Mg2GeS4 (I-42m) | r2SCAN | avg. Bader vol. (Mg): 6.5 Å^3 | avg. Bader vol. (Ge): 12.7 Å^3 | avg. Bader vol. (S): 35.7 Å^3
Li3Ni(CO3)(PO4) (P21/m) | r2SCAN+U | avg. Bader vol. (Li): 3.3 Å^3 | avg. Bader vol. (Ni): 9.0 Å^3 | avg. Bader vol. (C): 3.4 Å^3 | avg. Bader vol. (P): 2.7 Å^3 | avg. Bader vol. (O): 14.8 Å^3
GaAlS3 (Cmc21) | r2SCAN+rVV10 | avg. Bader vol. (Ga): 12.2 Å^3 | avg. Bader vol. (Al): 4.8 Å^3 | avg. Bader vol. (S): 26.9 Å^3
EuCuBi (P63/mmc) | r2SCAN+rVV10 | avg. Bader vol. (Eu): 21.4 Å^3 | avg. Bader vol. (Cu): 19.4 Å^3 | avg. Bader vol. (Bi): 35.8 Å^3
Cs3K3Te4Se2 (P-62m) | r2SCAN+rVV10 | avg. Bader vol. (Cs): 40.4 Å^3 | avg. Bader vol. (K): 25.5 Å^3 | avg. Bader vol. (Te): 55.6 Å^3 | avg. Bader vol. (Se): 42.9 Å^3
CdFeTeO6 (P42nm) | r2SCAN+U | avg. Bader vol. (Cd): 13.1 Å^3 | avg. Bader vol. (Fe): 7.6 Å^3 | avg. Bader vol. (Te): 8.7 Å^3 | avg. Bader vol. (O): 12.8 Å^3
La2PTe (R3m) | r2SCAN+rVV10 | avg. Bader vol. (La): 24.1 Å^3 | avg. Bader vol. (P): 32.4 Å^3 | avg. Bader vol. (Te): 42.2 Å^3
Rh4Pt2In2B (I4/mmm) | r2SCAN | avg. Bader vol. (Rh): 15.6 Å^3 | avg. Bader vol. (Pt): 18.0 Å^3 | avg. Bader vol. (In): 14.0 Å^3 | avg. Bader vol. (B): 5.4 Å^3
SrCuZnGa (R3m) | r2SCAN | avg. Bader vol. (Sr): 21.9 Å^3 | avg. Bader vol. (Cu): 20.1 Å^3 | avg. Bader vol. (Zn): 20.0 Å^3 | avg. Bader vol. (Ga): 25.4 Å^3
RhIrSb6 (C2/m) | r2SCAN+rVV10 | avg. Bader vol. (Rh): 19.7 Å^3 | avg. Bader vol. (Ir): 22.6 Å^3 | avg. Bader vol. (Sb): 26.0 Å^3
Sc2Ir2Ga3Al (Cm) | r2SCAN | avg. Bader vol. (Sc): 11.3 Å^3 | avg. Bader vol. (Ir): 27.1 Å^3 | avg. Bader vol. (Ga): 16.4 Å^3 | avg. Bader vol. (Al): 8.8 Å^3
Cd4Al6MoO16 (I-43m) | r2SCAN | avg. Bader vol. (Cd): 17.3 Å^3 | avg. Bader vol. (Al): 3.5 Å^3 | avg. Bader vol. (Mo): 11.3 Å^3 | avg. Bader vol. (O): 18.1 Å^3
Li2BaZn2Si2 (R-3m) | r2SCAN | avg. Bader vol. (Li): 3.7 Å^3 | avg. Bader vol. (Ba): 28.2 Å^3 | avg. Bader vol. (Zn): 21.2 Å^3 | avg. Bader vol. (Si): 31.2 Å^3
Zr4WZn3 (P4/mmm) | r2SCAN | avg. Bader vol. (Zr): 16.2 Å^3 | avg. Bader vol. (W): 24.1 Å^3 | avg. Bader vol. (Zn): 20.0 Å^3
C13H16N2O2 (Cc) | r2SCAN+rVV10 | avg. Bader vol. (C): 9.1 Å^3 | avg. Bader vol. (H): 6.1 Å^3 | avg. Bader vol. (O): 15.9 Å^3 | avg. Bader vol. (N): 13.2 Å^3
TaNb6Mo (Cmmm) | r2SCAN | avg. Bader vol. (Ta): 18.9 Å^3 | avg. Bader vol. (Nb): 17.1 Å^3 | avg. Bader vol. (Mo): 19.6 Å^3
Y3Mg2AgAu3 (Amm2) | r2SCAN | avg. Bader vol. (Y): 16.6 Å^3 | avg. Bader vol. (Mg): 7.5 Å^3 | avg. Bader vol. (Ag): 24.2 Å^3 | avg. Bader vol. (Au): 37.0 Å^3
C12H36Br8N6O2Pd3 (P-1) | r2SCAN+rVV10 | avg. Bader vol. (N): 11.6 Å^3 | avg. Bader vol. (H): 4.5 Å^3 | avg. Bader vol. (Pd): 20.6 Å^3 | avg. Bader vol. (C): 7.3 Å^3 | avg. Bader vol. (O): 17.2 Å^3 | avg. Bader vol. (Br): 36.3 Å^3
TlVO3 (Pbcm) | r2SCAN | avg. Bader vol. (Tl): 27.1 Å^3 | avg. Bader vol. (V): 7.7 Å^3 | avg. Bader vol. (O): 16.2 Å^3
RhAuBi6 (C2/m) | r2SCAN+rVV10 | avg. Bader vol. (Rh): 21.0 Å^3 | avg. Bader vol. (Au): 25.9 Å^3 | avg. Bader vol. (Bi): 31.9 Å^3
CaLa2YFe (P4/mmm) | r2SCAN | avg. Bader vol. (Ca): 23.1 Å^3 | avg. Bader vol. (La): 36.1 Å^3 | avg. Bader vol. (Y): 36.9 Å^3 | avg. Bader vol. (Fe): 34.2 Å^3
PdAuIn4 (P4/mmm) | r2SCAN | avg. Bader vol. (Pd): 22.2 Å^3 | avg. Bader vol. (Au): 26.3 Å^3 | avg. Bader vol. (In): 21.8 Å^3
Rb2CoI4 (P21/m) | r2SCAN+U+rVV10 | avg. Bader vol. (Rb): 30.3 Å^3 | avg. Bader vol. (Co): 15.2 Å^3 | avg. Bader vol. (I): 54.3 Å^3
Yb2O2(CO3) (Cmcm) | r2SCAN | avg. Bader vol. (Yb): 12.2 Å^3 | avg. Bader vol. (C): 3.2 Å^3 | avg. Bader vol. (O): 13.1 Å^3
Hf2CuAu (P4mm) | r2SCAN | avg. Bader vol. (Hf): 16.7 Å^3 | avg. Bader vol. (Cu): 15.4 Å^3 | avg. Bader vol. (Au): 22.3 Å^3
EuGa2As2O7 (R32) | r2SCAN | avg. Bader vol. (Eu): 20.0 Å^3 | avg. Bader vol. (Ga): 8.9 Å^3 | avg. Bader vol. (As): 19.9 Å^3 | avg. Bader vol. (O): 16.5 Å^3
ScW2Fe9 (R-3m) | r2SCAN | avg. Bader vol. (Sc): 10.6 Å^3 | avg. Bader vol. (W): 17.1 Å^3 | avg. Bader vol. (Fe): 12.5 Å^3
AgAl (P21/m) | r2SCAN | avg. Bader vol. (Ag): 21.9 Å^3 | avg. Bader vol. (Al): 11.8 Å^3
Sc3NbO (Pm-3m) | r2SCAN | avg. Bader vol. (Sc): 12.7 Å^3 | avg. Bader vol. (Nb): 37.0 Å^3 | avg. Bader vol. (O): 11.8 Å^3
Cu3InTiTe4 (P21/m) | r2SCAN+rVV10 | avg. Bader vol. (Cu): 14.7 Å^3 | avg. Bader vol. (In): 33.4 Å^3 | avg. Bader vol. (Ti): 11.6 Å^3 | avg. Bader vol. (Te): 36.5 Å^3
Sc5Mg2Pd2In (P4/mbm) | r2SCAN | avg. Bader vol. (Sc): 14.2 Å^3 | avg. Bader vol. (Mg): 18.1 Å^3 | avg. Bader vol. (Pd): 38.5 Å^3 | avg. Bader vol. (In): 40.1 Å^3
Ba2Fe2As4O11 (I4/mcm) | r2SCAN+U | avg. Bader vol. (Ba): 23.5 Å^3 | avg. Bader vol. (Fe): 9.3 Å^3 | avg. Bader vol. (As): 18.7 Å^3 | avg. Bader vol. (O): 15.1 Å^3